First-principles data

Q: What does LAK + Landauer transport give for the Σ3 (552)/(112)[1-10] asymmetric tilt interface of CsCl-structured NiAl (remark: the same calculation in r2SCAN missed its lab check on pure metals' clean boundaries; a lower structure may exist)?
A: The AR is 0.760 fΩ m², the mean electron reflection probability for incidence from the (552) grain is 44.5 %, the mean electron reflection probability for incidence from the (112) grain is 44.2 % and the Landauer conductance per unit area is 0.5837 ×10¹⁵ S/m².

Task: estimate the r2SCAN + Landauer transport result for the Σ25 (430)[001] symmetric tilt grain boundary in CsCl-type RuAl (remark: this method missed its lab check on pure metals' clean boundaries; may depend on the cell's size).
Answer: AR 0.849 fΩ m², electron reflection coefficient R (mean) 53.5 % and Landauer conductance per unit area 0.6309 ×10¹⁵ S/m²

Task: estimate the r2SCAN + Landauer transport result for the asymmetric 24° grain boundary (-2 -8 10 5)/(-11 5 6 3) in hcp Ru (remark: this method missed its lab check).
Answer: AR 0.761 fΩ m², electron reflection coefficient R (mean) 53.7 % and Landauer conductance per unit area 0.7057 ×10¹⁵ S/m²

Task: estimate the PBEsol + Landauer transport result for the bcc W(110) / 7 atomic planes of N-terminated rock-salt TiN(111) / fcc Cu(111) junction (stack listed bottom to top, 10:9:12 surface unit cells, maximum strain 2.2%, twist between close-packed rows of successive crystals 0° then 29°) (remark: the same calculation in r2SCAN missed its lab check on sharp joins of pure metals; an idealized interface).
Answer: AR 9.51 fΩ m², ⟨R⟩ for electrons impinging from the bottom W lead 89.6 %, electron reflection coefficient R (mean), top Cu side incidence 91.5 % and Landauer conductance per unit area 0.09516 ×10¹⁵ S/m²

Task: estimate the PBEsol + Landauer transport result for the hcp Ru(0001) / 7.3 N atoms per nm² / CsCl-type NiAl(110) junction (lowest layer listed first, 13 and 7 surface cells matched, strain within 1.1%, close-packed rows parallel) (remark: the same calculation in r2SCAN missed its lab check on sharp joins of pure metals; an idealized interface; a lower structure may exist).
Answer: AR 1.51 fΩ m², ⟨R⟩ for electrons impinging from the bottom Ru lead 74.1 %, average electron reflection probability on incidence from the upper NiAl 57.8 % and Landauer conductance per unit area 0.4356 ×10¹⁵ S/m²

Q: What does PBEsol + Landauer transport give for the Σ31 (7-32)[11-2] symmetric tilt grain boundary in fcc Al (remark: the same calculation in r2SCAN missed its lab check)?
A: The AR is 0.268 fΩ m², the electron reflection coefficient R (mean) is 28.8 % and the Landauer conductance per unit area is 1.074 ×10¹⁵ S/m².

Q: What does LAK + Landauer transport give for the fcc Cu(111) / Pnma Rh2Si(010) junction (lowest layer listed first, 14 and 2 surface cells matched, strain within 2.7%, close-packed rows parallel) (remark: the same calculation in r2SCAN missed its lab check on sharp joins of pure metals; an idealized interface)?
A: The AR is 2.11 fΩ m², the ⟨R⟩ for electrons impinging from the bottom Cu lead is 75.3 %, the average electron reflection probability on incidence from the upper Rh2Si is 40.7 % and the Landauer conductance per unit area is 0.2745 ×10¹⁵ S/m².

Q: What does PBEsol + Landauer transport give for the asymmetric 43.2° grain boundary (5 -8 4)/(-10 -2 1) (Σ35) in fcc Cu (remark: the same calculation in r2SCAN missed its lab check; a form of nearly equal energy has another resistance)?
A: The AR is 0.178 fΩ m², the mean electron reflection probability for incidence from the (5 -8 4) grain is 16.6 %, the mean electron reflection probability for incidence from the (-10 -2 1) grain is 16.9 % and the Landauer conductance per unit area is 0.9410 ×10¹⁵ S/m².

Task: estimate the LAK + Landauer transport result for the asymmetric 67° grain boundary (-1 3 -1)/(-2 0 1) in C54 TiSi2 (with a the shortest axis and c the longest) (remark: the same calculation in r2SCAN missed its lab check on pure metals' clean boundaries; a form of nearly equal energy has another resistance).
Answer: AR 2.00 fΩ m², mean electron reflection probability for incidence from the (-1 3 -1) grain 54.9 %, mean electron reflection probability for incidence from the (-2 0 1) grain 57.9 % and Landauer conductance per unit area 0.2824 ×10¹⁵ S/m²

Q: What does r2SCAN + Landauer transport give for the Ru/Mo interface with (0001)_hcp ∥ (110)_bcc (lowest in energy among 3 small supercells, in bottom-up order, commensurate at 15:14 surface cells, at most 1.4% strain, 11° relative rotation of close-packed rows, roughly 25% of atoms randomly interchanged between the two interfacial monolayers) (remark: this method missed its lab check on sharp joins of pure metals; the mixing is imposed, and needn't be stable)?
A: The AR is 0.788 fΩ m², the ⟨R⟩ for electrons impinging from the bottom Ru lead is 60.3 %, the electron reflection coefficient R (mean), top Mo side incidence is 43.9 % and the Landauer conductance per unit area is 0.6615 ×10¹⁵ S/m².

Task: estimate the PBEsol + Landauer transport result for the Σ13 (31-40)[0001] symmetric tilt grain boundary in hcp Re (remark: the same calculation in r2SCAN missed its lab check).
Answer: AR 1.61 fΩ m², electron reflection coefficient R (mean) 64.9 % and Landauer conductance per unit area 0.4036 ×10¹⁵ S/m²

Q: What does r2SCAN + Landauer transport give for the Σ21 (541)[-111] symmetric tilt grain boundary in CsCl-type RhAl (remark: this method missed its lab check on pure metals' clean boundaries)?
A: The AR is 3.74 fΩ m², the electron reflection coefficient R (mean) is 61.0 % and the Landauer conductance per unit area is 0.1633 ×10¹⁵ S/m².

Task: estimate the LAK + Landauer transport result for the fcc Cu(111) / Ta-terminated CuAl2-type Ta2Si(110) junction (stacking from bottom to top, 4:1 coincidence cell, strain ≤ 0.2%, close-packed rows rotated by 29° from one crystal to the next) (remark: the same calculation in r2SCAN missed its lab check on sharp joins of pure metals; an idealized interface; a lower structure may exist).
Answer: AR 2.83 fΩ m², ⟨R⟩ for electrons impinging from the bottom Cu lead 79.7 %, average electron reflection probability on incidence from the upper Ta2Si 48.2 % and Landauer conductance per unit area 0.2262 ×10¹⁵ S/m²

Task: estimate the LAK + Landauer transport result for the Σ9 (111)/(-1-15)[1-10] asymmetric tilt grain boundary in bcc Nb (remark: the same calculation in r2SCAN missed its lab check).
Answer: AR 0.845 fΩ m², mean electron reflection probability for incidence from the (111) grain 60.8 %, mean electron reflection probability for incidence from the (-1-15) grain 61.8 % and Landauer conductance per unit area 0.7253 ×10¹⁵ S/m²

Q: What does PBEsol + Landauer transport give for the Σ25 (430)[001] symmetric tilt grain boundary in fcc Au (remark: the same calculation in r2SCAN missed its lab check; may depend on the cell's size)?
A: The AR is 0.133 fΩ m², the electron reflection coefficient R (mean) is 10.7 % and the Landauer conductance per unit area is 0.8014 ×10¹⁵ S/m².

Q: What does LAK + Landauer transport give for the CsCl-type NiAl(110) / Si-terminated fluorite NiSi2(111) junction (stacking from bottom to top, 12:11 coincidence cell, strain ≤ 1.8%, close-packed rows rotated by 6° from one crystal to the next) (remark: the same calculation in r2SCAN missed its lab check on sharp joins of pure metals; an idealized interface)?
A: The AR is 4.17 fΩ m², the average interface reflection coefficient for electrons coming from the NiAl below is 82.5 %, the average electron reflection probability on incidence from the upper NiSi2 is 66.8 % and the Landauer conductance per unit area is 0.1791 ×10¹⁵ S/m².

Q: What does PBEsol + Landauer transport give for the antiphase boundary on (0 0 1) with displacement vector 1/2[1 0 0] in fluorite AuAl2 (remark: the same calculation in r2SCAN missed its lab check on pure metals' clean boundaries)?
A: The AR is 0.543 fΩ m², the electron reflection coefficient R (mean) is 28.8 % and the Landauer conductance per unit area is 0.5298 ×10¹⁵ S/m².

Q: What does PBEsol + Landauer transport give for the (11-21) symmetric tilt grain boundary about the [1-100] axis in hcp Zr (remark: the same calculation in r2SCAN missed its lab check)?
A: The AR is 1.89 fΩ m², the electron reflection coefficient R (mean) is 49.8 % and the Landauer conductance per unit area is 0.2638 ×10¹⁵ S/m².

Task: estimate the LDA + Landauer transport result for the D022 Al3Ti(112) / 7.3 F atoms per nm² / D022 Al3Ti(112) junction (bottom-up stacking order, aligned close-packed rows, the two electrodes twinned with respect to each other) (remark: the same calculation in r2SCAN missed its lab check on sharp joins of pure metals; an idealized interface; its magnetic state is unsure; a lower structure may exist).
Answer: AR 2.58 fΩ m², electron reflection coefficient R (mean) 57.0 % and Landauer conductance per unit area 0.2205 ×10¹⁵ S/m²

Q: What does LAK + Landauer transport give for the fcc Cu(111) / Sc-terminated CrB-type ScSi(010) junction (stacking from bottom to top, 16:6 coincidence cell, strain ≤ 0.9%, close-packed rows rotated by 5° from one crystal to the next) (remark: the same calculation in r2SCAN missed its lab check on sharp joins of pure metals; an idealized interface)?
A: The AR is 2.90 fΩ m², the ⟨R⟩ for electrons impinging from the bottom Cu lead is 81.7 %, the average electron reflection probability on incidence from the upper ScSi is 37.2 % and the Landauer conductance per unit area is 0.2046 ×10¹⁵ S/m².

Q: What does PBEsol + Landauer transport give for the fcc Al(111) / one sheet of graphene / fcc Al(111) junction (listed from the bottom up, matched at 3:4:3 surface cells, strained by up to 0.2%, each crystal's close-packed rows turned from the last one's by 30° then 30°, the two leads twinned, taking the sheet's zigzag rows) (remark: the same calculation in r2SCAN missed its lab check on sharp joins of pure metals; an idealized interface)?
A: The AR is 43.4 fΩ m², the electron reflection coefficient R (mean) is 98.4 % and the Landauer conductance per unit area is 0.02269 ×10¹⁵ S/m².

Q: What does r2SCAN + Landauer transport give for the (334)[1-10] symmetric tilt grain boundary in C11b WSi2 (remark: this method missed its lab check on pure metals' clean boundaries; sensitive to the cell, as the crystal has few channels; may not be converged)?
A: The AR is 15.7 fΩ m², the electron reflection coefficient R (mean) is 69.1 % and the Landauer conductance per unit area is 0.04402 ×10¹⁵ S/m².

Q: What does r2SCAN + Landauer transport give for the Σ83 (735)[11-2] symmetric tilt grain boundary in rock-salt TiN (remark: this method missed its lab check on pure metals' clean boundaries; may not be converged)?
A: The AR is 1.16 fΩ m², the electron reflection coefficient R (mean) is 60.1 % and the Landauer conductance per unit area is 0.5159 ×10¹⁵ S/m².

Q: What does LAK + Landauer transport give for an asymmetric grain boundary in Os2Al3-type Ru2Al3 with boundary planes (2 -1 -3) and (-3 1 -16) and a misorientation angle of 82° (remark: the same calculation in r2SCAN missed its lab check on pure metals' clean boundaries; a form of nearly equal energy has another resistance)?
A: The AR is 3.79 fΩ m², the mean electron reflection probability for incidence from the (2 -1 -3) grain is 66.6 %, the mean electron reflection probability for incidence from the (-3 1 -16) grain is 58.9 % and the Landauer conductance per unit area is 0.1654 ×10¹⁵ S/m².